Calculated properties

Within PBE+D3(BJ), bismuth incorporated on the tellurium sublattice in Sb2Se2Te (R3m) (14.3% Bi doping, +2% biaxial strain in the (0001) plane) is found to have a unit cell dimension a of 4.189 Å, a c-axis lattice parameter of 27.91 Å, an average nearest-neighbor distance at the 3-coordinate dopant site of 3.030 Å and a relative variation of the volume per atom of -0.278 %. Within DFT-PBEsol, a neutral native cobalt interstitial in cobalt sulfide Co3S4 (I41/amd) (28-atom supercell) is found to have a largest host-atom relaxation distance of 0.403 Å. Within DFT-PBEsol, bismuth incorporated on the tellurium sublattice (site 6 of 6) in Mo2SeTe3 (P3m1) (1 of 18 replaced) (remark: doubtful: it includes the strain energy of another functional's geometry) is found to have a substitution energy E_sub of 1.32 eV. A neutral nickel-on-aluminum antisite (14-fold site) in Ru-Co-Ni-Al compound Ru2CoNiAl4 (R-3m) (32-atom supercell) was studied in DFT-PBEsol, where its avg. 1NN radial relaxation around the defect (+ outward, − inward) equals -0.016 Å and its largest host-atom relaxation distance equals 0.035 Å. Within GFN1-xTB (tight binding), AlSi5Ge6 (Cm) (pair arrangement: intermediate) is found to have a binding energy Eb of the defect pair (negative for attraction) of 0.198 eV. Within rSCAN, C (Fd-3m) is found to have a computed energy gap of 4.39 eV. Experimentally, C (Fd-3m) has a band gap of 5.33 eV (diamond, 298 K). Within PET-OMat-S (machine-learned potential), the (100) surface of NbPSe (Immm) (3.4 Å slab) is found to have a surface energy per unit area of 0.80 J/m². Within RPBE, Pt2Ni2GeSi3 (Pm) is found to have an average DOS within approximately ±0.4 eV of the Fermi level of 0.308 states/eV per atom. Within PBE+D3(BJ), the (11-20) surface of LuRbOS (R3m) (3.7 Å slab) is found to have an IP of 4.84 eV. NaLiCl2 (R-3m) was studied in DFT-PBEsol, where its computed energy gap equals 5.47 eV. Within DFT-r2SCAN, MgZn2As2P4 (P-42m) is found to have a theoretical density of 3.766 g/cc, an average nearest-neighbor distance of 2.472 Å, a unit cell dimension a of 5.711 Å, a c-axis lattice parameter of 5.796 Å, a mean nearest-neighbour (NN) distance of magnesium for a coordination number of 4 of 2.566 Å and a mean nearest-neighbour (NN) distance of zinc for a coordination number of 4 of 2.452 Å. The (0001) surface of hexagonal TaSi2 (4.4 Å slab) was studied in vdW-DF-cx, where its average DOS within approximately ±0.2 eV of the Fermi level equals 0.608 states/eV per atom.